Calculated properties

CrV3 [Immm]
functional: DFT-r2SCAN
a-axis length: 2.929 Å
lattice parameter b: 4.166 Å
length of lattice vector c: 8.342 Å
ρ_calc: 6.682 g/cm^3
⟨d_NN⟩: 2.492 Å
minimum atomic pair distance r_min: 2.473 Å

ZrTiC2 [R-3m], (11-20) surface, 9.5 Å film
functional: r2SCAN+rVV10
work function Φ: 3.5 eV

La4CSe3 [P2/c], (110) surface, slab thickness = 10.7 Å
functional: r2SCAN+D3(BJ)
calculated electronic band gap: 0.0 eV

GaCuU [P63/mmc], (10-10) surface, slab thickness = 15.8 Å
functional: DFT (LDA)
net magnetization: 0.7 Bohr magnetons per atom

Ni2CoFe2 [R-3m], (10-11) surface, slab thickness = 8.5 Å
functional: DFT-r2SCAN
spin polarization near E_F: -62.07 %
maximum spin magnetic moment on a single atom: 3.147 μ_B

Ru5VTa2 [Pbam], (100) surface, slab thickness = 8.0 Å
functional: DFT-HSE06
calculated electronic band gap: 0.0 eV

ZnCo3Sc4 [P4/mmm], Al_Zn, 1/4 substitution
functional: DFT-r2SCAN
remark: doubtful
net μ_spin per cell: 3.73 μ_B

NiCu2Zn3 [P4/mmm], (101) surface, 10.4 Å film
functional: DFT (LDA)
work function Φ: 4.6 eV